Calculated properties

formula & space group & theory & density of states at the Fermi level [per eV per atom] \\
\hline
GaZn$_{5}$Mg$_{6}$ & Cmmm & r²SCAN & 0.29 \\
Mg$_{5}$YLa$_{6}$ & Cmmm & r²SCAN & 1.04 \\